DFT results

* ZnNi4O8 (R-3m): r2SCAN NN Ni–O separation 1.86 Å, NN Zn–O separation 2.11 Å
* CaAgP (P-62m): r2SCAN NN Ag–P separation 2.68 Å, NN Ca–P separation 2.90 Å